{"compound": "CsCl-type KBr", "system": "neutral vacancy on the potassium sublattice, 32-atom supercell", "method": "r2SCAN", "mean radial displacement of the defect's first coordination shell (positive outward) [angstrom]": 0.109, "largest host-atom relaxation distance [angstrom]": 0.222}
{"compound": "Zr3S2Se4", "space_group": "P-3m1", "system": "neutral Zr vacancy (next to 6 Se), 36-atom cell", "method": "r2SCAN+D3(BJ)", "mean radial displacement of the defect's first coordination shell (positive outward) [angstrom]": -0.066, "largest host-atom relaxation distance [angstrom]": 0.071}
{"compound": "orthorhombic TiAg2BaS4", "space_group": "I222", "system": "neutral vacancy on the barium sublattice, 32-atom supercell", "method": "r2SCAN", "mean radial displacement of the defect's first coordination shell (positive outward) [angstrom]": 0.080, "largest host-atom relaxation distance [angstrom]": 0.278}
{"compound": "monoclinic SnGe9", "space_group": "Cm", "system": "neutral vacancy on the germanium sublattice (site 6 of 9), 30-atom supercell", "method": "PBE", "mean radial displacement of the defect's first coordination shell (positive outward) [angstrom]": -0.339, "largest host-atom relaxation distance [angstrom]": 0.421}
{"compound": "rhombohedral Sn3Ge3N8", "space_group": "R3", "system": "neutral vacancy on the nitrogen sublattice (next to 3 Ge), 28-atom supercell", "method": "PBE", "mean radial displacement of the defect's first coordination shell (positive outward) [angstrom]": 0.054, "largest host-atom relaxation distance [angstrom]": 0.222}
{"compound": "rhombohedral ZnMgSi2O6", "space_group": "R3", "system": "neutral vacancy on the magnesium sublattice, 40-atom supercell", "method": "PBEsol", "mean radial displacement of the defect's first coordination shell (positive outward) [angstrom]": 0.065, "largest host-atom relaxation distance [angstrom]": 0.236}
{"compound": "SnGeSeTe", "space_group": "R3m", "system": "neutral Te-on-Se antisite, 28-atom cell", "method": "PBE", "mean radial displacement of the defect's first coordination shell (positive outward) [angstrom]": 0.079, "largest host-atom relaxation distance [angstrom]": 0.129}
{"compound": "tetragonal MoW3O12", "space_group": "P4", "system": "neutral vacancy on the tungsten sublattice (site 3 of 3), 32-atom supercell", "method": "PBE", "mean radial displacement of the defect's first coordination shell (positive outward) [angstrom]": -0.408, "largest host-atom relaxation distance [angstrom]": 1.781}
{"compound": "rhombohedral GaBSb2", "space_group": "R3m", "system": "neutral vacancy on the antimony sublattice (next to 1 B and 3 Ga), 28-atom supercell", "method": "PBEsol", "mean radial displacement of the defect's first coordination shell (positive outward) [angstrom]": -0.429, "largest host-atom relaxation distance [angstrom]": 0.705}
{"compound": "GeBi3SbTe7", "space_group": "P3m1", "system": "neutral Sb-on-Bi antisite (site 3 of 3), 36-atom cell", "method": "rev-vdW-DF2", "mean radial displacement of the defect's first coordination shell (positive outward) [angstrom]": -0.049, "largest host-atom relaxation distance [angstrom]": 0.068}
{"compound": "ZrGe3O8", "space_group": "Pmmm", "system": "neutral O vacancy (site 1 of 4), 36-atom cell", "method": "PBEsol", "mean radial displacement of the defect's first coordination shell (positive outward) [angstrom]": 0.050, "largest host-atom relaxation distance [angstrom]": 0.448}
{"compound": "Ruddlesden–Popper Zr2Ba3O7", "system": "neutral vacancy on the zirconium sublattice, 24-atom supercell", "method": "r2SCAN", "mean radial displacement of the defect's first coordination shell (positive outward) [angstrom]": 0.109, "largest host-atom relaxation distance [angstrom]": 0.269}